* 2H-Se<sub>2</sub>W (space group P6<sub>3</sub>/mmc, no. 194), Mo<sub>i</sub>: HSE06 hybrid DFT (remark: a lower state may be missing; this method missed its lab check on levels) zero-phonon line for electron capture in charge state +2 1.04 eV, reorganization energy for electron capture by the q = +2 defect 0.07 eV, emission peak energy for radiative electron capture in charge state +2 0.97 eV, FWHM at 300 K of the luminescence from electron capture by a centre of charge +2 0.14 eV